Calculated properties

| Crystal | Space group | System | Method | Result |
|---|---|---|---|---|
| trigonal Fe5In | P-3m1 | - | PBEsol | calculated band gap 0.00 eV |
| Y2HfInN | P4/mmm | - | PBEsol | lowest optical phonon at the zone centre (negative if imaginary) 91.31 cm⁻¹ |
| trigonal Be3Zn3S5Se | P3m1 | +2% equibiaxial strain in (0001), other strain components zero | B1WC | calculated smallest direct gap 3.267 eV |
| orthorhombic HgCdSe2 | Pmc2_1 | - | B3PW91 | calculated band gap 0.95 eV |